Computed values

GGA-PBEsol run on β-Si3N4(0001) with 6.0 NH2 and 6.0 NH per nm², band of the scissor of NH2 bonded to Si (one mode per cell) at the reacting site after the step N-H* + SiH3(NiPr2) → N-SiH3* + HNiPr2, 1.5 nm² cell (remark: not checked against measurements; the product may have lower forms; rough, from few k-points) finished: IR band intensity per simulation cell (sum over both field directions parallel to the surface) = 4.0 km/mol
GGA-PBEsol run on (101)-oriented alpha-cristobalite SiO₂ with 4.9 Q3 Si-OH surface sites per nm², band of the Si-O stretch of OH bonded to Si (mixed with the motion of the slab's own bonds; 2 modes per cell) at the reacting site before the step O-HfBr3* + NH3 → O-HfBr2(NH2)* + HBr (earlier: HfBr4 binds at O-H and loses Br as HBr), 1.6 nm² cell (remark: not checked against measurements; rough, from few k-points) finished: IR band intensity per simulation cell (sum over both field directions parallel to the surface) = 180 km/mol
rev-vdW-DF2 run on clean Mo(110), band of the up-and-down vibration of H bonded to three Mo (mixed with the in-plane vibration of H bonded to three Mo; one mode per cell) at the reacting site after the step BH3 → BH2* + H*, 1.1 nm² cell (remark: not checked against measurements; the product may have lower forms) finished: infrared intensity per cell for polarization perpendicular to the surface = 0.6 km/mol
r²SCAN+rVV10 run on clean Ru(0001), band of the in-plane vibration of H bonded to three Ru (the lower in wavenumber of 2 such; 3 modes per cell) at the reacting site after the step SiH3* → SiH2* + H* (earlier: SiH4 dissociates at its bond to H), 1.0 nm² cell (remark: not checked against measurements; other bonds also changed, which the equation doesn't show; the product may have lower forms) finished: infrared intensity per cell for polarization perpendicular to the surface = 0.0 km/mol
rev-vdW-DF2 run on amorphous InGaZnO₄ surface carrying 6.9 × 10¹⁴ OH/cm², band of the bend of OH bonded to Ga and Mo (one mode per cell) at the reacting site before the step O-H* + O-MoO2Cl* → (O)2MoO2* + HCl (earlier: MoO2Cl2 binds at O-H and loses Cl as HCl), 1.2 nm² cell (remark: not checked against measurements; one small patch, and a learned potential made the glass) finished: infrared intensity per cell for polarization perpendicular to the surface = 1.9 km/mol
r²SCAN+rVV10 run on diamond(111) with 1 ML of H (one on each surface C atom), band of the skeletal bend at N bonded to two C and Hf (mixed with the skeletal bend at Hf bonded to C and three N; symmetric Hf-N stretch of N bonded to two C and Hf; one mode per cell) at the reacting site after the step C-H* + Hf(NMe2)4 → C-Hf(NMe2)3* + HNMe2, 0.9 nm² cell (remark: not checked against measurements; the product may have lower forms) finished: infrared intensity per cell for polarization perpendicular to the surface = 3.1 km/mol
rev-vdW-DF2 run on surface-hydroxylated α-Al₂O₃(0001) with bridge-bonded OH at an areal density of 15.3 nm⁻², band of the rock of CH2 bonded to two C (the lower in wavenumber of 2 such; one mode per cell) at the reacting site after the step Ru(chd)(CO)3 → Ru(chd)(CO)2* + CO (chd = 1,3-cyclohexadiene), 1.4 nm² cell (remark: not checked against measurements; the product may have lower forms) finished: infrared intensity per cell for polarization perpendicular to the surface = 2.7 km/mol
rev-vdW-DF2 run on otherwise H-covered Si(110), band of the antisymmetric C-H stretch of CH3 bonded to Ga (4 modes per cell) at the reacting site after the step Ga(CH3)3(g) → Ga(CH3)2* + CH3* (at two bonded surface atoms (bare Si and bare Si)), 1.3 nm² cell (remark: not checked against measurements; the product may have lower forms) finished: infrared intensity per cell for polarization perpendicular to the surface = 9.3 km/mol
GGA-PBEsol run on Ge(100)-(2×1) surface made up of H–Ge–Ge–SH dimers with all SH groups on one side of the row, band of the S-H stretch of weakly hydrogen-bonded SH bonded to Ge (one mode per cell) at the reacting site before the step S-H* + HfCl4 → S-HfCl3* + HCl, 1.3 nm² cell (remark: not checked against measurements) finished: infrared intensity per cell for polarization perpendicular to the surface = 0.2 km/mol
rev-vdW-DF2 run on hydroxylated (-111) surface of monoclinic HfO₂ with 2.3 terminal OH/nm² and 2.3 bridging OH/nm², band of the symmetric Ga-C stretch of CH2 bonded to C and Ga (2 modes per cell) at the reacting site after the step O-H* + GaEt3 → O-GaEt2* + C2H6, 1.3 nm² cell (remark: not checked against measurements; the product may have lower forms; less sure, as it couples to atoms that were held) finished: infrared intensity per cell for polarization perpendicular to the surface = 16 km/mol